Computed values

TlFe2Te3 (Cmcm, no. 63), 90° spin spiral by HSE → highest spin moment of any atom 3.011 Bohr magnetons
TlSe-type indium monotelluride, uniaxial ε_[001] = +2.4%, ε_⊥ = 0 by GGA-PBEsol → E(ε) − E(0) 3.320 meV/atom, tension-positive uniaxial stress 1.373 GPa
SnZn2SiO6 (R3, no. 146) by r²SCAN → harmonic average of the effective mass of holes over crystal directions 2.499 m0
Ni2Zr3HfGe2Si2 (Cm, no. 8), -4.5% biaxial strain parallel to (010), zero out-of-plane strain by BEEF-vdW → average DOS within approximately ±0.2 eV of the Fermi level 0.507 states/eV per atom
W3Mo3Si2 (R32, no. 155), -1% biaxial strain parallel to (0001) by HSEsol+SOC (remark: doubtful) → average DOS within approximately ±0.2 eV of the Fermi level 0.317 states/eV per atom
AsOF (Cc, no. 9) by HSE06+D3 → a 4.622 Å, lattice parameter b 9.840 Å, c 4.591 Å, D_calc 3.500 g/cm3, average distance from each atom to its closest neighbor 1.774 Å, ∠(a, c) of the conventional cell 92.40 °
Fe2CaSi2 (I4/mmm, no. 139), pressure: 2 GPa by r²SCAN+SOC → calculated band-gap energy 0.00 eV
Co3V (P63/mmc, no. 194), +3% biaxial strain parallel to (0001) by MS0 → average DOS within approximately ±0.4 eV of the Fermi level 0.667 states/eV per atom